1. amorphous In-Ga-Zn oxide (In:Ga:Zn = 2:3:1), Ga atom (bonded to 4 O; 2.53 Å from the defect) at interstitial H (charge +1; as a hydroxyl; nearest metals Ga at 2.5 Å, In at 2.6 Å, In at 2.6 Å, In at 2.8 Å and Zn at 3.2 Å): r²SCAN (remark: not checked against measurements; a learned potential made the glass; includes a lasting rearrangement of the glass; without the cell's charged background, about 0.2 eV higher per unit of positive charge; with the core hole its sign may differ) initial-state ΔBE(Ga 1s) vs. the Ga mean in the defect-free film -0.14 eV, change in the atom's initial-state Ga 1s binding energy on introducing the defect 0.10 eV